tetragonal SnTl2MgS4 [I-42m], Ga_Sn defect, 1 of 4 replaced / vdW-DF3-opt1 / substitution energy: -0.02 eV
TaMoN [P4/nmm], Fe substituting for Mo, 1 in 8 / LDA (remark: doubtful: it includes the strain energy of another functional's geometry) / substitution energy: 0.49 eV
rhombohedral Al2Pt4LaMg [R-3m], Ga_Al defect, 1 of 8 replaced / r²SCAN+SOC (remark: doubtful: it includes the strain energy of another functional's geometry) / substitution energy: 0.69 eV
tetragonal RuW2Ta2 [I4/mmm], Fe_Ru defect, 1 of 5 replaced / PET-OMat-S (machine-learned potential) / substitution energy: 0.57 eV
Y6Sb2As3Te [P-1], W substituting for Sb, 1 in 6 / r2SCAN / substitution energy: 7.48 eV
cubic Ru2Sm2O7 [Fd-3m], N_O defect (next to 4 Sm), 1 of 28 replaced / PBEsol / substitution energy: 4.32 eV
Ba2Bi2Se5 [P-3m1], Te substituting for Se (next to 3 Bi), 1 in 20 / SCAN (remark: doubtful: it includes the strain energy of another functional's geometry) / substitution energy: 0.13 eV
trigonal Zn8S4Se3Te [P3m1], P_S defect (site 3 of 4), 1 of 12 replaced / r²SCAN+D4 (remark: doubtful: it includes the strain energy of another functional's geometry) / substitution energy: 2.45 eV
D022 TaAl3 [I4/mmm], Li substituting for Al (site 1 of 2), 1 in 27 / OFR2 (remark: doubtful: it includes the strain energy of another functional's geometry) / substitution energy: 0.74 eV
tetragonal Sn2Ru [I4/mcm], Pt_Sn defect, 1 of 16 replaced / r2SCAN / substitution energy: 0.61 eV
rhombohedral ZrHf2Al4C6 [R3m], N_C defect (site 2 of 6), 1 of 24 replaced / PET-MAD-S 1.6 (machine-learned potential) / substitution energy: -3.35 eV
tetragonal AlFeMnMo [P4mm], Ti_Mn defect, 1 of 8 replaced / PBEsol / substitution energy: 0.94 eV
Hg3Te2Cl2 [I213], As substituting for Te, 1 in 8 / rMS-RPBEl (remark: doubtful: it includes the strain energy of another functional's geometry) / substitution energy: 1.02 eV
tetragonal Zn8Cu [I4/mmm], Ga_Zn defect (next to 2 Cu and 10 Zn), 1 of 24 replaced / HSE06 / substitution energy: 0.12 eV
L10 CuAu [P4/mmm], Si_Cu defect, 1 of 16 replaced / LDA (remark: doubtful: it includes the strain energy of another functional's geometry) / substitution energy: -0.08 eV
rhombohedral PbCr2Tl2O8 [R-3m], Ge_Cr defect, 1 of 4 replaced / MS-B86bl (remark: doubtful: it includes the strain energy of another functional's geometry) / substitution energy: 3.91 eV
orthorhombic B3N2P [C222], O_N defect (site 3 of 3), 1 of 8 replaced / HSE06 (remark: doubtful: it includes the strain energy of another functional's geometry) / substitution energy: -0.30 eV
tetragonal CuNiTi4 [P4/mmm], Zn_Ni defect, 1 of 4 replaced / MACE-MPA-0 (machine-learned potential) / substitution energy: 0.67 eV
monoclinic BiCu2O4 [C2/c], Sb_Bi defect, 1 of 4 replaced / MACE-MPA-0 (machine-learned potential) / substitution energy: -0.03 eV
Magnéli phase Ti6O11 [P-1], P_O defect (site 1 of 11), 1 of 22 replaced / r2SCAN / substitution energy: 6.68 eV
Co2AlSi2 [P-3m1], Ge substituting for Si, 1 in 18 / PET-MAD-S 1.6 (machine-learned potential) / substitution energy: 0.76 eV
CaPtIn5 [P4/mmm], Zn substituting for Pt, 1 in 4 / HSE06 / substitution energy: 2.27 eV
Al2MgO4 spinel, Lu_Mg defect, 1 of 8 replaced / PET-OMat-S+D3(BJ) (machine-learned potential) / substitution energy: -0.39 eV
rhombohedral HgGe2S2 [R-3m], Se_S defect, 1 of 14 replaced / HSE06 (remark: doubtful: it includes the strain energy of another functional's geometry) / substitution energy: -0.03 eV